At the HSE06 on r²SCAN geometries level, an O atom (bonded to 3 In and 1 Zn at 1.96 to 2.63 Å) in amorphous In-Ga-Zn oxide (In:Ga:Zn = 2:1:2) (defect-free, quenched sample 6) (remark: such values missed their lab check; a learned potential made the glass) shows a nuclear quadrupole coupling constant C_Q of ¹⁷O of 5.28 MHz.
According to HSE06 on r²SCAN geometries, an O atom (bonded to 2 In and 1 Ga at 1.97 to 2.06 Å) in a-In-Ga-O (cation ratio In:Ga = 1:1) (defect-free, quenched sample 5) (remark: such values missed their lab check; a learned potential made the glass) has a nuclear quadrupole coupling constant C_Q of ¹⁷O of 4.33 MHz.
At the DFT-r2SCAN level, an O atom (bonded to 4 In; 3.43 Å from the defect) at an O vacancy with one H 3.8 Å away (charge -1; as H on metal; the missing O was bonded to 3 In; the metals nearest to the vacant site are In at 1.8 Å, In at 1.9 Å, In at 2.2 Å, In at 3.5 Å and In at 3.5 Å) in amorphous In2O3 (remark: such values missed their lab check; a learned potential made the glass; it may ionize in a larger cell; metals trap two of the electrons, and in HSE06 such forms are almost never as stable as charge +1) shows a nuclear quadrupole coupling constant C_Q of ¹⁷O of 1.98 MHz and an electric field gradient asymmetry parameter of 0.87.
According to DFT-r2SCAN, an O atom (bonded to 2 Ga and 1 Zn; 3.19 Å from the defect) at an O vacancy with one H 2.9 Å away (charge -1; as H on metal; the missing O was bonded to 3 Ga; the metals nearest to the vacant site are Ga at 1.5 Å, Ga at 1.6 Å, Ga at 2.1 Å, Ga at 3.1 Å and Ga at 3.5 Å) in a-Ga-Zn-O (cation ratio Ga:Zn = 5:1) (remark: such values missed their lab check; a learned potential made the glass; metals trap two of the electrons) has a nuclear quadrupole coupling constant C_Q of ¹⁷O of 4.71 MHz and an electric field gradient asymmetry parameter of 0.76.
According to LAK on r²SCAN geometries, an O atom (bonded to 1 In, 1 Ga and 1 Zn; 3.40 Å from the defect) at an O vacancy with one H 4.2 Å away (charge -1; as H on metal; the missing O was bonded to 2 In and 1 Zn; the metals nearest to the vacant site are In at 1.6 Å, In at 1.8 Å, Zn at 2.2 Å, Zn at 2.6 Å and In at 3.4 Å) in a-InGaZnO₄ at a low density of 5.24 g/cm³ (remark: such values missed their lab check; a learned potential made the glass; metals trap two of the electrons, and in HSE06 such forms are almost never as stable as charge +1) has a nuclear quadrupole coupling constant C_Q of ¹⁷O of -4.07 MHz.
According to DFT-r2SCAN, an O atom (neighbours Ga at 1.86 Å (which has 4 O), Ga at 1.88 Å (4 O), Zn at 1.90 Å (3 O); 2.85 Å from the defect) at an O vacancy (charge +2; the missing O was bonded to 1 In, 1 Ga and 2 Zn; nearest metals Ga at 2.5 Å, In at 2.6 Å, Zn at 2.6 Å, Zn at 3.4 Å and Ga at 3.5 Å) in amorphous In-Ga-Zn-O (In:Ga:Zn = 1:2:1) (remark: such values missed their lab check; a learned potential made the glass) has a nuclear quadrupole coupling constant C_Q of ¹⁷O of 6.62 MHz and an electric field gradient asymmetry parameter of 0.28.
According to LAK on r²SCAN geometries, an O atom (bonded to 1 In, 1 Ga and 2 Zn; 3.69 Å from the defect) at interstitial H (charge -1; as H on metal; nearest metals Zn at 1.8 Å, In at 1.8 Å, Zn at 3.2 Å, Ga at 3.4 Å and Ga at 3.7 Å) in amorphous In-Ga-Zn oxide (In:Ga:Zn = 4:1:1) (remark: such values missed their lab check; a learned potential made the glass; usually not the lowest form at this charge; includes a lasting rearrangement of the glass; the sign means little, as η is near 1) has a nuclear quadrupole coupling constant C_Q of ¹⁷O of -2.76 MHz.
According to HSE06 on r²SCAN geometries, an O atom (bonded to 3 In and 1 Ga at 2.08 to 2.25 Å) in a-In-Ga-O (cation ratio In:Ga = 2:1) (defect-free, quenched sample 3) (remark: such values missed their lab check; a learned potential made the glass) has a nuclear quadrupole coupling constant C_Q of ¹⁷O of 1.71 MHz.